With r²SCAN, we obtain for ClO3SeTm in Pnma (temperature: 300 K) a median group speed of heat-carrying modes in the direction of best heat conduction of 2.1 km s⁻¹ and a median lifetime of heat-carrying phonons along the direction of highest thermal conductivity of 6.5 ps. Calculations on As4Nb5Pd4 in I4/m with GGA-PBEsol yield a temperature coefficient of resistivity at 300 K of 0.36 % per K, an electrical resistivity at 77 K of 15 μΩ-cm, a lowest 8 nm nanowire resistivity among the three axes at 300 K of 110 μΩ-cm, an electronic mean free path λ at T = 300 K weighted by contribution to the current of 3.0 nm, a Drude momentum relaxation time at 300 K of 9.0 fs and an electronic thermal conductivity κe at 300 K estimated using the Wiedemann-Franz law of 8.3 W/m-K. With PBEsol+SOC, we obtain for Ge3LaOs in I4mm a temperature coefficient of resistivity at 300 K of 0.36 % per K, an electrical resistivity at 77 K of 5.6 μΩ-cm, a lowest 8 nm nanowire resistivity among the three axes at 300 K of 34 μΩ-cm, an electronic mean free path λ at T = 300 K weighted by contribution to the current of 6.5 nm, a Drude momentum relaxation time at 300 K of 11 fs and an electronic thermal conductivity κe at 300 K estimated using the Wiedemann-Franz law of 22 W/m-K. With r2SCAN+SOC, we obtain for Sb2OSeS in C2/m (remark: The undoped crystal's own electrons and holes change the coefficient by 10 μV/K or more up to 10¹⁸ per cm³ at 900 K, and the second set's often at heavier doping and lower temperature too. Those values hang on the gap, and on giving electrons and holes the same relaxation time. r2SCAN usually makes a gap too narrow. HSE06 gives these bands a gap of 1.57 eV) a thermoelectric power of the undoped crystal at 600 K with density-of-states scattering of -954 uV/K and a thermoelectric power of the undoped crystal at 900 K with density-of-states scattering of -678 uV/K.